rhombohedral CaSnF6(01-12) contacted by cubic Al(110), lattice match 2
functional: r²SCAN+rVV10 with HSE06 band edges
remark: this method failed a lab check: a barrier's change between two metals on one substrate
electron barrier height: 0.924 eV
hole barrier height: 7.05 eV

TaRu4Al3 intermetallic [Im-3m], compare: mixture
functional: GGA-PBEsol
PBEsol equilibrium volume: 13.78 Å³ per atom
PBEsol formation energy: -0.658 eV per atom

F-43m ZnTe(111)A on R-3 Zn2SiO4(21-31), fit 2
functional: r²SCAN+rVV10
work of separation: 0.839 J m-2
shortest interatomic distance across the interface: 1.96 Å
interfacial dipole energy: -0.547 eV

film of cubic GaP(110) on rhombohedral Y6WO12(10-11), lattice match 2
functional: r²SCAN+rVV10 with HSE06 band edges
VBO (GaP relative to Y6WO12): 2.62 eV
CBO (GaP relative to Y6WO12): 0.416 eV

Fm-3m TiN(100) on P63/mmc K3Sb(10-10), fit 4
functional: r²SCAN+rVV10 with HSE06 band edges
remark: this method failed a lab check: a barrier's change between two metals on one substrate
electron barrier height: 0.251 eV
hole barrier height: 0.618 eV

cubic NaCl(100)/orthorhombic PbZrO3(100) stack
functional: r²SCAN+rVV10
work of separation: 0.526 J m-2
shortest interatomic distance across the interface: 2.24 Å
interfacial dipole energy: -0.0684 eV

orthorhombic In4Se3(010)/monoclinic As2S3(010) stack
functional: r²SCAN+rVV10
work of separation: 0.179 J m-2
shortest interatomic distance across the interface: 3.05 Å
interfacial dipole energy: 0.423 eV

BeGa2SiAs4 [I-4]
functional: an optimally tuned hybrid with spin-orbit coupling
calculated band gap E_g: 1.65 eV

Ti6Sc5B10C6 [P-3m1]
functional: r²SCAN+rVV10
ΔH_f: -0.93 eV per atom

film of cubic KMgF3(100) on hexagonal BeO(10-10)
functional: r²SCAN+rVV10 with HSE06 band edges
VBO (KMgF3 relative to BeO): -2.54 eV
CBO (KMgF3 relative to BeO): -2.34 eV

Sc6Al2O [Fm-3m], (111) surface
functional: r²SCAN
workfunction: 3.74 eV

Im-3m Mo(110) on P63mc AlN(10-10), fit 2
functional: r²SCAN+rVV10 with HSE06 band edges
remark: this method failed a lab check: a barrier's change between two metals on one substrate
electron barrier height: 2.67 eV
hole barrier height: 2.98 eV

cubic Ti3AlN(110)/cubic BaSnO3(110) stack, lattice match 2
functional: r²SCAN+rVV10
remark: this method failed a lab check: work of separation
work of separation: 4.98 J m-2

Fm-3m SrF2(111) on C2/m As2Te3(001)
functional: r²SCAN+rVV10 with HSE06 band edges
VBO (SrF2 relative to As2Te3): -4.67 eV
CBO (SrF2 relative to As2Te3): 3.73 eV

alpha-zirconium monosilicide
functional: r²SCAN
energy liberated by reaction with solid Al: 0.05 eV per Al atom
first-stage gravimetric Al uptake capacity: 33.9 %

cubic GaN(111)B/hexagonal ZnO(0001)A stack, lattice match 2
functional: r²SCAN+rVV10
work of separation: 5.13 J m-2
shortest interatomic distance across the interface: 1.91 Å
interfacial dipole energy: 1.73 eV

cubic HfO2(111)/hexagonal GaN(10-10) stack
functional: r²SCAN+rVV10
work of separation: 1.75 J m-2
shortest interatomic distance across the interface: 1.92 Å
interfacial dipole energy: -0.0834 eV

cubic PtIn2(111)/cubic ZnSe(110) stack
functional: r²SCAN+rVV10
remark: this method failed a lab check: work of separation
work of separation: 0.697 J m-2

rhombohedral CsICl2(12-32) contacted by tetragonal In(001)
functional: r²SCAN+rVV10 with HSE06 band edges
remark: this method failed a lab check: a barrier's change between two metals on one substrate
electron barrier height: 0.688 eV
hole barrier height: 2.52 eV

hexagonal Ti(0001)/rhombohedral MnTiO3(0001) stack
functional: r²SCAN+rVV10
shortest interatomic distance across the interface: 2.00 Å

film of tetragonal HfSiO4(101) on cubic GaAs(110)
functional: r²SCAN+rVV10 with HSE06 band edges
VBO (HfSiO4 relative to GaAs): -2.61 eV
CBO (HfSiO4 relative to GaAs): 3.37 eV

film of tetragonal ZnGeP2(100) on tetragonal CuBSe2(101)
functional: r²SCAN+rVV10 with HSE06 band edges
VBO (ZnGeP2 relative to CuBSe2): 0.191 eV
CBO (ZnGeP2 relative to CuBSe2): -0.286 eV

T2-Ta5SiB2 [I4/mcm]
functional: r²SCAN
mass per unit volume: 14.22 g/cm^3
energy relative to the most stable decomposition products: -37 meV per atom
cohesive energy of the solid: 7.80 eV per atom
DOS at the Fermi level: 0.31 per eV per atom

In0.3125Ga0.6875As0.75Sb0.25/Al0.625Ga0.375As0.4375Sb0.5625 on InP(001)
functional: HSE06+SOC
CBO (Al0.625Ga0.375As0.4375Sb0.5625 relative to In0.3125Ga0.6875As0.75Sb0.25): 0.911 eV
VBO (In0.3125Ga0.6875As0.75Sb0.25 relative to Al0.625Ga0.375As0.4375Sb0.5625): 0.0809 eV
calculated E_g(In0.3125Ga0.6875As0.75Sb0.25): 0.495 eV
calculated E_g(Al0.625Ga0.375As0.4375Sb0.5625): 1.49 eV